DFT results

Within ωB97X-D3(BJ), the gas-phase oxidative addition Rh(acac) + NH3 → RhH(acac)(NH2) (acac: acetylacetonate) (remark: a ground state's spin is unsure) is found to have a ΔrS(298 K, 1 bar) of -160.9 J/(mol K) and a ΔZPVE from reactants to products of 2.5 kJ mol⁻¹.
Within PBEsol, the band of the up-and-down vibration of H bonded to three Ru (one mode per cell) at the reacting site before the step NMe2* + H* → HNMe2 (earlier: HNMe2 dissociates at a bond to H) on bare ruthenium (0001) substrate (cell area 1.0 nm²) (remark: not checked against measurements) is found to have an IR band intensity per simulation cell (electric field along the surface normal) of 0.0 km/mol.
The reaction O-H* + HfCl4 → O-HfCl3* + HCl at a full inhibitor layer of acetic acid (bound by AcOH + OH* → C2H3O2* + H2O; 3.4 per nm²), less one molecule per cell, on amorphous SiO₂ with 4.1 OH/nm² (1.45 nm² supercell) was studied in r²SCAN+rVV10 (remark: not checked against measurements; one patch of a glass that a learned potential made; the slab has a lower form), where its transition-state energy relative to the separated reactants equals -0.50 eV, its reaction barrier from the adsorbed state equals 0.77 eV, its TS energy on the inhibited surface relative to that on the uninhibited surface, each at its best site equals 0.23 eV, its adsorbed-product state energy with respect to the isolated reactants equals -0.75 eV and its reaction energy from the separated reactants to the separated products equals -0.47 eV.
Within RPBE, rhodium (Fm3̄m, #225) (under [100] uniaxial tensile stress) (remark: not checked against measurements; in r2SCAN an instability sets in before the peak) is found to have a nominal tensile strain at the stress maximum of 30 %.
Si-O scission by HOAc (aqueous, SiO₂ modeled as the cluster Si(OH)₃-OSiH₃) (3 additional explicit H₂O, etchant at 1 mol L⁻¹, associative reaction path) was studied in r²SCAN-D4/SMD//B3LYP-D4 (remark: this method missed its lab check), where its Gibbs free energy barrier at 25 °C (largest rise from the reactants or any preceding minimum) equals 73.5 kJ mol⁻¹ and its log10 of the per-bond transition state theory rate in s⁻¹ at 25 °C in 1 M etchant equals -0.1.
Within r²SCAN on HSE06 geometries, a vacancy of O next to interstitial H in HfSiO4 (I41/amd) (charge 0, spin 1/2, about Cs symmetry, nucleus: O with 1 Si at 1.62 Å and 2 Hf at 2.10 to 2.24 Å, 4.41 Å from the atom with the most spin, mean of 2 alike) (remark: this charge is never the stable one; in a test radical the isotropic part was over 25% off the all-electron value) is found to have an a_iso(¹⁷O) of -23.4 MHz and an anisotropic part b of the ¹⁷O hyperfine interaction (A∥ = a_iso + 2b) of -2.57 MHz.
Within HISS, O vacancy with added Cl near the amorphous SiO₂/amorphous InGaZnO₄ interface (model 2) (0.5 Å deep in a-InGaZnO₄, measured from interface 2) (remark: one site in one model; the defect moves or rebonds away from this site; a lower structure may be missing; includes a wider rearrangement of the stack; not checked against measurements) is found to have a dissociation energy for release of a free Cl atom, EF = E_VBM of a-InGaZnO₄ of 0.05 eV, an energy required to remove the Cl atom to a free atom, with the Fermi level at midgap of amorphous InGaZnO₄ of 1.82 eV and a binding energy of Cl relative to a free Cl atom (positive if bound), Fermi level at the CBM of amorphous InGaZnO₄ of 3.60 eV.
the dissociative (e,2e) ionization of gas-phase AlCl(NH₂)₂ to NH₂⁺ and neutral AlCl(NH₂) was studied in PBE0-D3(BJ)//ωB97X-D3(BJ) (remark: not checked against measurements), where its thermodynamic threshold energy at 0 K equals 15.46 eV.